Computed values

GGA-PBEsol predicts that a neutral V_S center in a sheet of ordered NiSe1.5S0.5 (36-atom cell) (remark: doubtful) has a work function Φ of 5.18 eV.